DFT results

TiSiO4 (Pmmm) (-1% isotropic strain within the (001) plane) was studied in PBEsol, where its a-axis lattice constant equals 2.769 Å, its lattice parameter b equals 6.198 Å, its lattice parameter c equals 6.312 Å, its density equals 4.290 g/cm³, its mean distance to the closest neighbouring atom equals 1.824 Å and its shortest Ti–neighbor distance in the first coordination shell equals 1.868 Å.

Within r2SCAN, Sn4Ge3Si3 (Imm2) (-3% isotropic strain within the (001) plane) is found to have an a-axis lattice constant of 4.071 Å, a lattice parameter b of 4.092 Å, a lattice parameter c of 30.64 Å, a density of 5.055 g/cm³, a mean distance to the closest neighbouring atom of 2.515 Å and a shortest Si–neighbor distance in the first coordination shell of 2.405 Å.

Al2Se3 (Pna21) (uniaxial strain ε = +0.8% along [100]) was studied in r2SCAN, where its a-axis lattice constant equals 6.617 Å, its lattice parameter b equals 10.99 Å, its lattice parameter c equals 12.18 Å, its density equals 4.364 g/cm³, its mean distance to the closest neighbouring atom equals 2.413 Å and its shortest Se–neighbor distance in the first coordination shell equals 2.363 Å. As measured, unstrained Al2Se3 (α) has a density of 3.91 g/cm³.

Within PBEsol, TlRbLi2TeSe (Pm) is found to have an a-axis lattice constant of 7.664 Å, a lattice parameter b of 4.619 Å, a lattice parameter c of 18.52 Å, a density of 5.170 g/cm³, a mean distance to the closest neighbouring atom of 2.874 Å and a conventional unit cell angle β of 90.55 °.